Sc2CrAu9 in P4/mmm; GGA-PBEsol; average volume per atom 17.3 Å³ per atom
Bi4ScSe7 in P-3m1; rVV10; theoretical band gap 0.00 eV
H2TeNF5 in P21; HSE06+D3(BJ); theoretical band gap 4.55 eV
KZnInCl6 in P312; GGA-PBEsol; ρ_calc 2.920 g/cm^3; mean nearest-neighbour distance 2.531 angstrom; unit cell dimension a 6.424 angstrom; c lattice constant 6.876 angstrom; mean distance between the potassium site and the 6 closest atoms 3.111 angstrom
Sb4S3Se2Te in P3m1, +1.5% uniaxial strain along [1-100]; LDA; E_strained − E_unstrained 1.215 meV atom⁻¹; stress along the uniaxial loading direction (positive for tension) 1.041 GPa
Ti3Co7 in C2/m, at 5 GPa; vdW-DF-cx; average DOS within approximately ±0.2 eV of the Fermi level 1.097 states/eV per atom
Cs2SeI6 in Fm-3m; GGA-PBEsol; Poisson's ratio (Voigt–Reuss–Hill average) 0.283; longitudinal sound velocity vl (polycrystalline) 2.038 km/s; aggregate shear-wave velocity VS 1.122 km/s; ΘD (elastic) 108.2 K
MnCo2Mg3 in P4/mmm, on the lattice of MnCo2Tl3; HSE06; net magnetization 1.36 μB per atom
Pd7Ge in Fm-3m; rSCAN; theoretical band gap 0.00 eV
SnAg4Au5 in P3m1; r2SCAN+SOC; average DOS within approximately ±0.2 eV of the Fermi level 0.274 states/eV per atom
MgLa2SiO6 in R-3, -1.2% biaxial strain in the (0001) plane; HSE06; theoretical band gap 5.47 eV
ZrTi3S8 in P2/m; HSE06+D3; energy relative to the ordered R-3m structure 2.768 meV atom⁻¹